* Hg1 Sr1 Te2 in C2/m: r2SCAN+rVV10 strongest infrared line 190 cm⁻¹, strength of the strongest infrared line 184 km/mol per formula unit, strength per volume of all the infrared lines 3.75 km/mol per Å³, share of the strongest infrared line in the strength of all 34 %, highest vibration at Γ, without the longitudinal shift 190 cm⁻¹
* Cu1 La1 S4 Si1 in Ama2: r²SCAN strongest infrared line 537 cm⁻¹, strength of the strongest infrared line 556 km/mol per formula unit, strength per volume of all the infrared lines 18.77 km/mol per Å³, highest vibration at Γ, without the longitudinal shift 539 cm⁻¹
* Ge4 Os1 P4 in P1: r²SCAN strongest infrared line 191 cm⁻¹, strength of the strongest infrared line 208 km/mol per formula unit, strength per volume of all the infrared lines 10.60 km/mol per Å³, share of the strongest infrared line in the strength of all 12 %, highest vibration at Γ, without the longitudinal shift 427 cm⁻¹
* Hf2 N5 Sc1 Ti1 in Cm: r²SCAN strongest infrared line 287 cm⁻¹, strength of the strongest infrared line 7179 km/mol per formula unit, strength per volume of all the infrared lines 197.75 km/mol per Å³, share of the strongest infrared line in the strength of all 33 %, highest vibration at Γ, without the longitudinal shift 752 cm⁻¹
* ClF5 in Pnma: r²SCAN strongest infrared line 650 cm⁻¹, strength of the strongest infrared line 832 km/mol per formula unit, strength per volume of all the infrared lines 22.07 km/mol per Å³, share of the strongest infrared line in the strength of all 44 %, highest vibration at Γ, without the longitudinal shift 748 cm⁻¹
* WOF4 in I4: r2SCAN+U+rVV10 strongest infrared line 889 cm⁻¹, strength of the strongest infrared line 1201 km/mol per formula unit, strength per volume of all the infrared lines 31.56 km/mol per Å³, share of the strongest infrared line in the strength of all 48 %, highest vibration at Γ, without the longitudinal shift 889 cm⁻¹
* Ir1 S1 Si1 in P2₁/c: r2SCAN+rVV10 strongest infrared line 378 cm⁻¹, strength of the strongest infrared line 381 km/mol per formula unit, strength per volume of all the infrared lines 27.87 km/mol per Å³, share of the strongest infrared line in the strength of all 29 %, highest vibration at Γ, without the longitudinal shift 530 cm⁻¹